Calculated properties

Task: estimate the r2SCAN result for CaCuP (P63/mmc).
Answer: mass density 4.07 g/cc, energy relative to competing phases -133 meV/atom and E_coh 4.12 eV per atom

Task: estimate the r2SCAN result for Re3Ni (P63/mmc).
Answer: magnetic moment 0.00 Bohr magnetons per atom

Task: estimate the r²SCAN, from the optical spectrum result for hexagonal AsBaPt (P63/mmc, No. 194).
Answer: free-carrier plasma frequency ωp 4.41 eV

Task: estimate the r2SCAN result for BaBePb3 (Pm-3m).
Answer: mean atomic volume 29.7 Å3/atom

Q: What does r2SCAN give for monoclinic F6LuNa3 (P21/c, No. 14)?
A: The formation energy per atom is -3.51 eV per atom.

Task: estimate the a learned potential, harmonic, on a structure that the potential relaxed and DFT didn't result for orthorhombic Cu4KTe5 (Immm, No. 71) (element: K).
Answer: lowest zone-center optical phonon frequency (MLIP, imaginary shown as negative) 26 1/cm, highest Γ-point phonon frequency without LO-TO splitting (machine-learning potential) 192 1/cm, minimum phonon frequency over cell-doubling q-points with a machine-learned interatomic potential (negative values denote imaginary frequencies) -8 1/cm, most negative phonon frequency (MLIP, 0 if no imaginary modes) -8 1/cm and upper limit of the phonon spectrum predicted by an ML potential 194 1/cm

Task: estimate the r2SCAN result for monoclinic AsNbO4 (C2/c, No. 15).
Answer: electronic part of the relative permittivity (εel) 5.67, lowest optic-mode frequency ω_opt,min -191 1/cm, frequency of the highest optical mode at the Γ point (LO–TO splitting included) 927 1/cm, maximum refractive index n over all polarization directions 2.61 and largest principal value of Z*(Nb) 10.39 e

Q: What does r²SCAN+rVV10 give for rhombohedral BiIPt (R-3m, No. 166)?
A: The formation energy per atom is -0.17 eV per atom.

Task: estimate the r²SCAN+rVV10, from the Fermi surface result for tetragonal CaNPd (P4/nmm, No. 129).
Answer: direction-averaged plasma frequency 2.24 eV

Task: estimate the r2SCAN result for WNiSi (Cmcm).
Answer: magnetic moment 0.00 Bohr magnetons per atom

Task: estimate the r²SCAN+rVV10 result for Ta3Te3Se (P63/m) (no spin).
Answer: formation energy per atom -0.47 eV per atom

Q: What does r²SCAN+rVV10 give for orthorhombic KSb3Se8Sm2 (Pnma, No. 62)?
A: The formation energy per atom is -1.15 eV per atom.